compound	symmetry	functional	unscreened plasma frequency [eV]	RMS Fermi velocity [×10⁵ m/s]	product of electrical resistivity ρ and carrier mean free path λ [×10⁻¹⁶ Ω m²]	min. plasma freq. [eV]	maximum plasma energy ħω_p [eV]	product of bulk resistivity and mean free path (ρ0λ) along the optimal axis [×10⁻¹⁶ Ω m²]
triclinic Nb3V4Fe2	P-1	DFT-r2SCAN	2.99	2.52	16.3	2.67	3.21	14.3